Simulation summary

compound  symmetry  case  theory  remark  result
α-cristobalite SiO2(101) with 4.9 single silanols per nm²  -  band of the bend of OH bonded to Si (the higher in wavenumber of 2 such; one mode per cell) at the reacting site before the step Hf-O-H* + ZnEt2 → Hf-O-ZnEt* + C2H6 (earlier: HfCl4 binds at O-H and loses Cl as HCl, then H2O replaces the grafted group's Cl with OH, releasing HCl (three times)), 1.6 nm² cell  r2SCAN+rVV10  such values missed their lab check in r2SCAN+rVV10  ω_harm 1087 1/cm; harmonic frequency with H replaced by D 809 1/cm
reaction TiCpCl2* → TiCl2* + (Cp)* on Si/Ti-terminated Ti5Si3(0001)  -  -  r2SCAN+rVV10//rev-vdW-DF2  this method puts whole depositions too far uphill; run without spin, with rev-vdW-DF2's change with spin added; the program warned about an electronic state; an adsorbate's ring lies on the surface, and has nearly left its metal  energy of reaction with all species adsorbed separately 0.21 eV
HfSiO4  I41/amd  La on Hf's site next to Y on Hf's site, charge 0, spin 1, about C1 symmetry, nucleus: Y with 8 O at 2.19 to 2.60 Å, part of the defect, 5.77 Å from the atom with the most spin  HSE06  the defect's images may have set the spin's place; the isotropic part lacks core polarization  ⁸⁹Y isotropic hyperfine coupling constant 4.27 MHz; axial component b of the ⁸⁹Y hyperfine tensor (where A∥ = a + 2b) -0.95 MHz
rhombohedral Bi₂Se₃  -  substitutional barium impurity at the bismuth site  r2SCAN+rVV10 with HSE06 band edges + a hydrogenic model with r2SCAN's band mass  spin-orbit coupling matters here, and is left out; this method missed its lab check  (-/0) CTL above the VBM 0.00 eV; (-/0) CTL below the CBM 0.81 eV
the gas-phase dissociation Sc(OH)(OEt)2⁺ → Sc(OH)(OEt)⁺ + OEt  -  -  ωB97M-V//ωB97X-D3(BJ)  not checked against measurements; a structure keeps a stray imaginary mode  E_diss at 0 K 1.77 eV
cubic RhAl  Pm3̄m  substitutional calcium impurity at the rhodium site  r2SCAN  -  partial charge on calcium from Bader analysis 1.06 e; atomic magnetic moment of calcium 0 μB; relaxation volume 13.2 Å3; shortest calcium-aluminum distance 2.73 Å; shortest calcium-rhodium distance 2.98 Å
Ge_Si in the vicinity of the Si₄O₅N₂/Si(001) interface  -  mixed N/O coordination (1 N, 3 O), 1.4 Å inside a-Si₄O₅N₂ from interface 2  TASK  one site in one model; shallow levels aren't counted  defect charge stable across the Si bandgap 0.00 e
breakdown of CCCHCHCC already adsorbed on iridium (100) into CCHCHCC* and adsorbed C  -  -  r2SCAN+rVV10//rev-vdW-DF2  not checked against measurements  energy of reaction with all species adsorbed separately -0.08 eV
Co in fcc Cu (at the Σ3 (112)[11̄0] STGB)  -  on Cu sites, solute coverage 3.19 atoms/nm²  LDA + Landauer transport  the same calculation in r2SCAN missed its lab check on pure metals' clean boundaries; the solute hardly binds there; the solute's site lies off the boundary plane; the functionals differ widely on the added resistance; what a magnetic solute adds depends strongly on the functional; may not be converged  spin-up specific resistance 0.266 fΩ m²; spin-down specific resistance 1.39 fΩ m²
amorphous GaZnO_x (Ga/Zn = 5/1)  -  O atom (neighbours Ga at 1.81 Å (which has 4 O), Ga at 1.93 Å (5 O), Ga at 1.95 Å (5 O)), no defects, quench #2, broadening = 1 eV, energy calibrated to expt. ZnO peak  r2SCAN with half a core hole  not checked against measurements; a learned potential made the glass  O K-edge XAS peak cross-section (1st of 4 peaks) 1.21 Mb; σ_peak (O K-edge, 2nd of 4 peaks) 1.13 Mb; O K-edge XAS peak height (absolute cross section, 3rd of 4 peaks) 0.85 Mb; cross section at the 4th of 4 maxima in the O K-edge XANES 0.50 Mb
galena (PbS)  -  substitutional palladium impurity at the lead site, each chemical potential set to the energy per atom of the pure element  HSE06  a hybrid suits this metal reservoir poorly; not checked against measurements  defect formation energy E^f for a mid-gap Fermi level 1.10 eV; equilibrium charge state for a mid-gap Fermi level -2 e; E_f(q = 0, E_F = E_VBM) 1.37 eV; E_f(q = -2, E_F = E_VBM) 1.91 eV
Ge(001)-(2×1)-Cl surface  -  reaction Si2H6(g) + Cl* → SiH3* + SiH3Cl(g) (exchange with a surface group; the two bonds swap partners) at a surface Sn atom next to Ge, surface cell area 2.56 nm²  rev-vdW-DF2//r2SCAN+rVV10  not checked against measurements  binding energy before reaction (negative if bound) -0.28 eV; energy of the separated products relative to the separated reactants -0.68 eV; pre-desorption reaction energy, from separated reactants to adsorbed products -0.69 eV; E_des of the gaseous product 0.01 eV
a vacancy of Sn beside an adatom of H in free-standing monolayer 1T-SnS2  -  -  r2SCAN+rVV10  -  thermodynamically stable charge state with the Fermi level at mid-gap 1 e
2D h-BN (one layer)  -  reaction H2O → OH* + H* (dissociative adsorption), 1.35 nm² surface cell  transition-state theory on rev-vdW-DF2//r2SCAN+rVV10  r2SCAN+rVV10 missed its lab check on barriers  decadic logarithm of the rate of passage over the barrier (s⁻¹ per empty site) starting from gas at 1 Torr and 100 °C -15.6; decadic logarithm of the rate of passage over the barrier (s⁻¹ per empty site) starting from gas at 1 Torr and 200 °C -11.9; decadic logarithm of the rate of passage over the barrier (s⁻¹ per empty site) starting from gas at 1 Torr and 300 °C -9.5; decadic logarithm of the rate of passage over the barrier (s⁻¹ per empty site) starting from gas at 1 Torr and 400 °C -7.8; log10(k/s⁻¹) from the adsorbed state at 100 °C -8.7
a bilayer of GaSe-type GaInSe2 (Se-In-Ga-Se from the bottom) on GaSe-type GaInSe2 (Se-Ga-In-Se from the bottom) in AbbA AbbA stacking  -  sites lettered from the bottom, anions in capitals  r2SCAN+rVV10  not checked against measurements  E_rel (reference: AbbA BccB stacking) 71.39 meV per unit cell; perpendicular distance between facing atomic planes of neighbouring layers 3.851 Å
first intermediate of hydrolysis of the Si-O bond of the SiO₂ cluster model Si(OH)F₂-OSiH₃ in water  -  4 further explicit waters, in pure water, associative path; at this point: adduct  B3LYP-D4/C-PCM  -  Si–O distance to the leaving group 1.645 Å
otherwise chlorine-covered, 2×1-reconstructed (001) surface of silicon  -  reaction Si3H8(g) → Si3H7* + H* (dissociative adsorption) at the two atoms of one dimer (bare Si and bare Si), 2.36 nm² surface cell  transition-state theory on HSE06-D3(BJ)//r2SCAN+rVV10  r2SCAN+rVV10 missed its lab check on barriers  decadic logarithm of the rate of passage over the barrier (s⁻¹ per empty site) starting from gas at 1 Torr and 400 °C 4.6; decadic logarithm of the rate of passage over the barrier (s⁻¹ per empty site) starting from gas at 1 Torr and 600 °C 3.7; decadic logarithm of the rate of passage over the barrier (s⁻¹ per empty site) starting from gas at 1 Torr and 800 °C 3.1; decadic logarithm of the rate of passage over the barrier (s⁻¹ per empty site) starting from gas at 1 Torr and 1000 °C 2.8; log10(k/s⁻¹) from the adsorbed state at 400 °C 10.5; log10(k/s⁻¹) from the adsorbed state at 600 °C 10.9
cubic C  Fd3̄m  substitutional sulfur impurity next to a substitutional beryllium impurity, global-minimum configuration found for each charge state  HSE06  -  relaxation volume in charge state 0 10.1 Å3; biaxial strain coefficient of the formation energy, (001) plane, tensile strain positive, charge state q = 0 -521 meV/%; minimum ∂E_form/∂ε over orientations, uniaxial tension along [110] with lateral relaxation, charge state 0 -287 meV/%; maximum ∂E_form/∂ε over orientations, uniaxial tension along [110] with lateral relaxation, charge state 0 -229 meV/%
amorphous multicomponent oxide with In, Ga and Zn cations in a mole ratio of 1:4:1  -  hydroxyl's O at interstitial H (charge +1)  r2SCAN with a full core hole  such values missed their lab check; a learned potential made the glass; some sites include a lasting rearrangement of the glass  variability (1 SD) of the shift in the intensity-weighted mean energy of the O K-edge absorption across 32 sites 0.27 eV; centroid shift of the O K-edge X-ray absorption, same atom with versus without the defect, mean over 7 sites bonded to 2 Ga 0.74 eV; ⟨ΔE_centroid⟩ (O K-edge XAS, same atom with defect minus without, mean over the 6 sites bonded to 1 Ga and 1 Zn) 0.96 eV; ⟨ΔE_centroid⟩ (O K-edge XAS, same atom with defect minus without, mean over the 6 sites bonded to 1 In and 1 Ga) 1.03 eV; ⟨ΔE_centroid⟩ (O K-edge XAS, same atom with defect minus without, mean over the 3 sites bonded to 1 In and 2 Ga) 0.98 eV; O K-edge XANES centre-of-gravity shift relative to the defect-free host at the same atom, averaged over the 4 sites coordinated by 1 In, 1 Ga and 1 Zn 0.97 eV
aqueous [WOCl₂(OH)(H₂O)₂]/[WCl₂(OH)₃(H₂O)]⁻ redox couple  -  -  ωB97M-V/C-PCM//B3LYP-D4 with no outer waters and a literature proton hydration energy  the same calculation in ωB97M-V/SMD missed its lab check  standard reduction potential on the SHE scale -0.38 V
reaction of Ta(OH)Cl₄ with H₂O to form Ta(OH)₂Cl₃ and HCl in the gas phase  -  -  transition-state theory with Eckart tunneling on ωB97M-V//ωB97X-D3(BJ)  this method missed its lab check on rates  log10(k_∞/cm³ molecule⁻¹ s⁻¹) at 100 °C -14.1; log10(k_∞/cm³ molecule⁻¹ s⁻¹) at 200 °C -14.0; log10(k_∞/cm³ molecule⁻¹ s⁻¹) at 300 °C -13.9; log10(k_∞/cm³ molecule⁻¹ s⁻¹) at 400 °C -13.7
clean (001) face of TiSi₂ in the C54 structure  -  Si atom (bonded to 2 Si and 2 Ti of the surface) of reacted SiI4 (split into Si (on Si and Ti) and 4 × I (on Ti)), adsorbed at a surface density of 0.64 × 10¹⁴ per cm²  r2SCAN+rVV10  the thin slab distorts; the surface is metastable, as it has a lower form; other products may be lower  bond distance r(Si–Si) to the surface 2.29 Å; adsorbate–surface Si–Ti bond length 2.86 Å; height z (z = 0 at the top heavy atom of the adsorbate-free surface) 1.7 Å
cubic HfC  Fm3̄m  substitutional germanium impurity at the carbon site  RPBE on r2SCAN geometries  not checked against measurements  heat of solution of germanium (references: bulk Ge, diamond-phase carbon) 3.38 eV
amorphous Ga2O3  -  Ga atom (bonded to 4 O at 1.81 to 1.94 Å), defect-free, quenched sample 7  HSE06 on r2SCAN geometries  such values missed their lab check; a learned potential made the glass  NQCC C_Q for Ga-71 15.4 MHz